Calculations on BaSr (Pm-3m) with r2SCAN yield a lowest plasma frequency of any direction of 2.31 eV, a highest plasma frequency of any direction of 2.31 eV, a root-mean-square Fermi velocity of 3.11 10⁵ m/s, a resistivity times mean free path of 31.3 10⁻¹⁶ Ω m², a resistivity times mean free path, along the best axis of 31.3 10⁻¹⁶ Ω m² and a resistivity times mean free path, along the worst axis of 31.3 10⁻¹⁶ Ω m².

Calculations on I2MnPbTe (P3m1) with r2SCAN+rVV10 yield a density-of-states mass of the electrons of 1.62 mₑ, an electron mass in the lightest direction of 0.55 mₑ, an electrons' distance to the next band at their edge of 0.52 eV, a density-of-states mass of the holes of 1.65 mₑ, a hole mass in the lightest direction of 0.48 mₑ and a hole mass in the heaviest direction of 1.63 mₑ.

Calculations on GeHg3Sr (P4/mmm) with r2SCAN yield a net moment of 0.00 μB/atom.

Calculations on BiRhZr (F-43m) with r2SCAN (remark: without LO-TO splitting) yield a top optical phonon of 192 cm-1.

Calculations on B6Rh4Ru2Zr3 (P1) with r2SCAN yield a volume of 11.9 Å³/atom.

With r2SCAN+rVV10, we obtain for ClF2H2Hg5 (C2/m) a net moment of 0.00 μB/atom.

Calculations on Ba2CuFO2 (R-3m) with r2SCAN yield a density of 5.01 g/cm³, an energy above competing phases of 23 meV/atom and a cohesive energy of 5.00 eV/atom.

Calculations on HOs3Zr5 (P63/mcm) with a learned potential, at 300 K with vibrations, on a structure that the potential relaxed and DFT didn't yield a volume at 300 K with vibrations by a learned potential of 17.09 Å³ per atom.

Calculations on NaN3 (C2/m) with PBEsol yield a calculated band gap of 3.93 eV.

With PBE, we obtain for HPZr (P-6m2) a volume of 12.9 Å³/atom.

Calculations on CaIn2Sn2 (Cmmm) with r2SCAN yield a share of sunlight that a flat surface absorbs of 17 %, a plasmonic quality −ε1/ε2 at 300 nm of 1.50, a reflectance at 300 nm of 70 % and a transmittance of daylight through a film 10 nm thick of 17 %.

With r2SCAN, we obtain for LaIr2Si2 (I4/mmm) an energy of formation of -1.12 eV/atom.

With rev-vdW-DF2, we obtain for MgBeBr4 (C2/m) a volume of 26.1 Å³/atom.

With strained cells' stresses (r2SCAN), we obtain for KGaSbH (Pmn21) (temperature: 300, bands: hse06, carriers: electrons, doping: 19) a longitudinal modulus, as AMSET was given it of 47 GPa.

Calculations on Br2Cd3Se2 (P-4m2) with r2SCAN+rVV10 yield a calculated band gap of 1.70 eV.

Calculations on Be3Pt4 (P4/mmm) with PBEsol yield a phonon-limited resistivity at 300 K along the best direction of 3.30 μΩ cm, a ratio of the highest to the lowest resistivity by direction of 1.00, a phonon-limited resistivity at 77 K by Ziman's formula of 0.50 μΩ cm, a rise of the phonon-limited resistivity with temperature at 300 K of 0.39 % per K, a Drude lifetime of the electrons at 300 K of 25.7 fs and a plasma energy in PBEsol of 7.60 eV.

Calculations on KBF4 (potassium fluoborate) (F-43m) with r2SCAN, of the electrons alone, at long wavelengths yield a birefringence of 0.000 and a refractive index of 1.315. Experimentally, KBF4 (Pnma) has a size of the birefringence of 0.001. Experimentally, KBF4 (avogadrite, Pnma) has a refractive index of 1.3 (at 589 nm).

Calculations on Br2PdRb4 (I-42d) with r2SCAN+rVV10 yield a density-of-states mass of the electrons of 4.866 mₑ, an electron mass in the lightest direction of 0.65 mₑ, an electron mass in the heaviest direction of 1.576 mₑ, an electrons' distance to the next band at their edge of 0.65 eV, a density-of-states mass of the holes of 1.619 mₑ and a hole mass in the lightest direction of 1.286 mₑ.

Calculations on Ca8Si19O40F12 (P1) with PBEsol yield a volume of 13.9 Å³/atom.

Calculations on RaRu2Sb2 (I4/mmm) with r2SCAN+rVV10 yield a volume of 25.3 Å³/atom.

Calculations on Li2Ni3Si (P-3m1) with PBE yield an energy of formation of -0.33 eV/atom.

With r2SCAN+U, we obtain for Co3NiO6 (R3) a volume of 8.7 Å³/atom.

With r2SCAN, we obtain for Br4CeCl2Li2 (C2/m) a density of 3.50 g/cm³, an energy above competing phases of 32 meV/atom and a cohesive energy of 3.55 eV/atom.

Calculations on GeNi2Sr (P63/mmc) with r2SCAN, from the Fermi surface yield a mean plasma frequency of 5.29 eV.